Simulation summary

Formula  Symmetry  System  Method  Remark  Result
SiO2(101) (α-cristobalite, 4.9 Si-H/nm²)  -  reaction Si-H* + Ru(tmm)(CO)3 → Si-Ru(CO)3(tmm·H)* (Ru(tmm)(CO)3 = tricarbonyl(trimethylenemethane)ruthenium), lateral cell area 1.63 nm², under 10 Pa of gas  transition-state theory on optB88-vdW//r2SCAN+rVV10  r2SCAN+rVV10 missed its lab check on sticking probabilities; with estimated vibrations  log10 of the net rate per site in s⁻¹, ignoring competing reactions (150 °C) -23.4; log10 of the net rate per site in s⁻¹, ignoring competing reactions (250 °C) -18.8; log10 of the net rate per site in s⁻¹, ignoring competing reactions (350 °C) -15.6; log10 of the net rate per site in s⁻¹, ignoring competing reactions (450 °C) -13.3
individual Ta atom on a free-standing 1H-WS2 monolayer in which O occupies one S site of the upper S plane  -  -  rev-vdW-DF2 on r2SCAN+rVV10 geometries  the same calculation in r2SCAN+rVV10 missed its lab check; a lower state that displaces an atom of the sheet isn't counted  binding energy (at its deepest site, against the free atom, positive if bound) 3.66 eV; energy relative to an adatom on the pristine sheet (at its deepest site) -1.42 eV
reaction IrH(PF3)4(g) + 5/2 [AlCl3]2(g) + 13 H2(g) → IrAl(s) + 4 AlF3(g) + 15 HCl(g) + 4 PH3(g)  -  -  ωB97M(2) with measured sublimation enthalpies and rev-vdW-DF2's formation energy of the solid  the same calculation in ωB97M-V missed its lab check  reaction enthalpy at 298 K 10.44 eV
the gas-phase ligand exchange NbH3Cp2 + Al(CH3)3 → NbH2(CH3)Cp2 + AlH(CH3)2  -  -  ωB97X-D3(BJ)  -  Al-H distance (new bond in the second product) 1.59 Å; Al-H Mayer bond order (new bond in the second product) 0.94; Hirshfeld charge on the Al in the second product 0.55 e
tetragonal strontium titanium trioxide  I4/mcm, No. 140  V_Sr, -1 charge state, S = 1/2, symmetry close to C1  PBEsol on HSE06 geometries  this charge is never the stable one; some of the distortion may be the host's own  net spin on all the O atoms 1.09 electrons; net spin on all the Sr atoms -0.01 electrons; net spin on all the Ti atoms -0.08 electrons
3C-SiC  F-43m  B on C's site next to a vacancy of C, in its lowest form at each charge  DD-r2SCAN  not checked against measurements  relaxation volume (charge +1, Fermi level at the valence band top) 4.2 Å³; relaxation volume (charge +1, Fermi level at the conduction band bottom) 3.9 Å³; slope of the formation energy with tensile biaxial strain in the (001) plane (charge +1, Fermi level at the valence band top, minimum over orientations) -99 meV/%; slope of the formation energy with tensile biaxial strain in the (001) plane (charge +1, Fermi level at the valence band top, maximum over orientations) -49 meV/%; slope of the formation energy with tensile strain under uniaxial stress along [110] (charge +1, Fermi level at the valence band top, minimum over orientations) -60 meV/%; slope of the formation energy with tensile strain under uniaxial stress along [110] (charge +1, Fermi level at the valence band top, maximum over orientations) -14 meV/%
monoclinic indium gallium zinc oxide (InGaZnO4)  P2/m, No. 10  V_Zn-Si_Ga associate, Ga and Zn ordered in rows, charge -1, atom: Si with 4 O at 1.62 to 1.68 Å, part of the defect  r2SCAN  -  Bader charge of Si (ground state) 3.20 e
elemental silicon (Si)  -  Tc_i, charge -1, spin 1, about Td symmetry, nucleus: Si with 4 Si at 2.35 to 2.36 Å, 8.17 Å from the atom with the most spin, mean of 12 alike  PBEsol on HSE06 geometries  sensitive to the k-mesh; the isotropic part lacks core polarization  isotropic ²⁹Si hyperfine coupling a -3.75 MHz; axial ²⁹Si hyperfine coupling b (A∥ = a + 2b) -0.22 MHz
Si DB with three O nearest neighbours near the Si(111)/SiO2 interface (model #2)  -  1.2 Å into the a-SiO2 from interface 1  TASK  one site in one model; shallow levels aren't counted  stable charge across the gap of Si 0.00 e
RP-phase Ba3Ti2O7  -  film orientation: (001), biaxial strain: -2%, space group: I4/mmm, axes: ideal Ruddlesden-Popper cell with a ≤ b  PBEsol  the same calculation in PBEsol on the r2SCAN+rVV10 structure missed its lab check  optical permittivity along a 5.86; optical permittivity along b 5.86; optical permittivity along c 5.43
monoclinic hafnium zirconate (HfZrO4)  Pc, No. 7  Ag_Hf, ordered alloy, lowest-energy configuration for each charge state  r2SCAN  not checked against measurements  transition level above valence band (-1/-2) 1.30 eV; pressure coefficient of the transition level's height above the valence band (-1/-2) 30 meV/GPa; pressure coefficient of the transition level's depth below the conduction band (-1/-2) -17 meV/GPa
polar orthorhombic (Pca21) HfO2 with Gd on 6.25% of the cation sites, Ti on 3.12% of the cation sites and compensating vacancies on 1.56% of the O sites  -  stress-free, one quasi-random Hf29Gd2TiO63 cell, uniform polarization reversal with the polar and spacer layers swapping roles  HSE06 on r2SCAN+rVV10 geometries  another path to the same state is lower; 4f levels left out  calculated band gap (at the transition state) 4.86 eV